DFT results

Si3H8* dissociation to SiH3SiH2* and SiH3* on the mixed Ni/Si termination of NiSi(010) (b < a < c setting) by rev-vdW-DF2 (remark: not checked against measurements; an adsorbate has partly split; a pose with a barely broken bond is lower) -> reaction energy (each species adsorbed separately) -0.98 eV
NH3* + Br* -> NH2* + HBr* on Mo/Si-terminated tetragonal MoSi2 (110) by rev-vdW-DF2 (remark: not checked against measurements) -> reaction energy (each species adsorbed separately) 1.33 eV